{"compound": "a shorted capacitor of wurtzite Al0.67Sc0.33N (0001) between Si-ended CoSi2(111) electrodes", "system": "8 cation planes thick, ordered alloy with zigzag chains of the rarer cation, fluorite-type CoSi2 strained to fit the film, abrupt single-domain model, polarized from bottom to top, with one N vacancy in the outermost layer at the bottom interface, one per 83 Å², neutral cell, planes counted from the interface that the polarization points away from", "method": "r2SCAN+rVV10", "remark": "not checked against measurements; an electrode reconstructed", "defect-induced band shift relative to the Fermi level in cation plane 7 [eV]": 0.04, "defect-induced band shift relative to the Fermi level in cation plane 8 [eV]": 0.02}
{"compound": "a shorted capacitor of wurtzite Al0.67Sc0.33N (0001) between Pt(111) electrodes", "system": "8 cation planes thick, ordered alloy with zigzag chains of the rarer cation, fcc Pt strained to fit the film, abrupt single-domain model, polarized from bottom to top, with one N moved from the film's outermost layer into the electrode at the bottom interface, one per 55 Å², neutral cell, planes counted from the interface that the polarization points away from", "method": "r2SCAN+rVV10", "remark": "not checked against measurements; an electrode reconstructed", "defect-induced band shift relative to the Fermi level in cation plane 7 [eV]": -0.02, "defect-induced band shift relative to the Fermi level in cation plane 8 [eV]": -0.01}
{"compound": "wurtzite Al0.67Sc0.33N(0001) film sandwiched between two Al(111) electrodes under short-circuit boundary conditions", "system": "8 cation planes thick, ordered alloy with zigzag chains of the rarer cation, fcc Al strained to fit the film, abrupt single-domain model, polarized from bottom to top, with one N vacancy in the layer of cation plane 7 from the bottom, one per 55 Å², neutral cell, planes counted from the interface that the polarization points away from", "method": "r2SCAN+rVV10", "remark": "not checked against measurements; an electrode reconstructed", "defect-induced band shift relative to the Fermi level in cation plane 7 [eV]": -0.64, "defect-induced band shift relative to the Fermi level in cation plane 8 [eV]": -0.16}
{"compound": "a shorted capacitor of polar (Pca21) Hf0.5Zr0.5O2 (001) between Mo(110) electrodes", "system": "8 cation planes thick, ordered alloy, bcc Mo strained to fit the film, abrupt single-domain model, polarization counted from cubic fluorite, polarized from bottom to top, with one added O atom between cation planes 2 and 3 from the bottom, one per 79 Å², neutral cell, planes counted from the interface that the polarization points away from", "method": "r2SCAN+rVV10", "remark": "not checked against measurements", "defect-induced band shift relative to the Fermi level in cation plane 7 [eV]": -0.02, "defect-induced band shift relative to the Fermi level in cation plane 8 [eV]": 0.00}